With HSE06//r²SCAN+rVV10, we obtain for the removal of one surface atom as SiF4(g) on Si(111) with a full OH monolayer on the surface Si atoms, after 7.8 nm⁻² of the OH have been replaced by F (1.15 nm² cell) (remark: not checked against measurements; an upper bound) a removal energy (at the easiest site found, with any ligands taken from the surface) of 4.84 eV. Calculations on a pair made of a fluorine-on-nitrogen substitution and an iron-on-gallium substitution in wurtzite GaN in P6_3mc, hexagonal (charge +2, spin 5/2, about Cs symmetry, nucleus: Ga with 4 N at 1.94 to 1.95 Å, 3.23 Å from the atom with the most spin) with DD-PBE0 on HSE06 geometries (remark: the isotropic part lacks core polarization) yield an isotropic ⁶⁹Ga hyperfine coupling a of 7.73 MHz and an axial ⁶⁹Ga hyperfine coupling b (A∥ = a + 2b) of 1.63 MHz. Calculations on TiCl4 adsorbed on Si/Ti-terminated Ti5Si3(0001) with r²SCAN+rVV10//rev-vdW-DF2 (remark: the same calculation in rev-vdW-DF2 missed its lab check; run without spin, with rev-vdW-DF2's change with spin added; the program warned about an electronic state) yield an adsorption energy (negative if bound) of -2.92 eV and a formation energy (against Ti(s), HCl(g) and H2(g)) of -7.97 eV. With r²SCAN+rVV10, we obtain for the etch step (*Ge)GeF3 → *GeF + GeF2(g) (GeF2 leaving; once the site has reacted with 2 HF) on Ge(110) with a monolayer of H (one on each outermost Ge atom) (1.36 nm² cell) (remark: so low a frequency is only rough) a lower bound on the transition state's imaginary frequency of 145 cm-1. Calculations on gaseous PtCl2(CO)2 (name: dicarbonyldichloroplatinum) with binary-encounter-Bethe (BEB) theory on G0W0 levels//ωB97X-D3(BJ) (remark: not checked against measurements) yield a total electron-impact ionization cross section at 12 eV of 0.747 Å², a total electron-impact ionization cross section at 15 eV of 2.98 Å², a total electron-impact ionization cross section at 20 eV of 6.71 Å², a total electron-impact ionization cross section at 30 eV of 12.5 Å², a total electron-impact ionization cross section at 50 eV of 17.3 Å² and a total electron-impact ionization cross section at 70 eV of 18.5 Å². With transition-state theory on HSE06-D3(BJ)//r²SCAN+rVV10, we obtain for the etch step (*O)3SiF + HCl(g) + H2O(g) → (*O)2SiClF + *OH + H2O(g) (HCl breaking the Si-O back bond, with H2O as the proton's relay) on α-cristobalite SiO2(101) slab terminated by 4.9 single Si–OH groups per nm² of surface (1.63 nm² cell) (remark: r2SCAN+rVV10 missed its lab check on barriers; a higher saddle may lie on the way; a proton is already shared or passed in the adsorbed state; the products lie above the transition state; this method's largest rise lies between other states) a log10 of the rate constant of crossing the barrier in s⁻¹ (from the adsorbed state, 25 °C) of -18.5 and a log10 of the rate constant of crossing the barrier in s⁻¹ (from the adsorbed state, 250 °C) of -4.6. With HSE06, we obtain for Hf on La's site next to a vacancy of O in hexagonal La2O3 in P-3m1 (charge -2, spin 3/2, on the O site with 4 La at a mean 2.39 Å, about C3v symmetry, nucleus: Hf with 3 O at 2.02 Å, part of the defect, 3.41 Å from the atom with the most spin) (remark: the ground state is unsure) a net spin on the atom (in its Voronoi cell) of 0.232 electrons, a net s spin on the atom (in its PAW sphere) of -0.006 electrons, a net p spin on the atom (in its PAW sphere) of 0.006 electrons and a net d spin on the atom (in its PAW sphere) of 0.111 electrons. With HSE06, we obtain for a lead-on-gallium substitution in beta-Ga2O3 in C2/m, monoclinic (octahedral Ga site, charge +1) a distance from Pb to O (the 3 nearest O) of 2.09 Å, a stretching force constant between Pb and O (the 3 nearest O) of 10.9 eV/Å², a distance from Pb to O (the 4th nearest O) of 2.15 Å, a stretching force constant between Pb and O (the 4th nearest O) of 7.7 eV/Å², a distance from Pb to O (the 5th to 6th nearest O) of 2.19 Å and a stretching force constant between Pb and O (the 5th to 6th nearest O) of 5.9 eV/Å².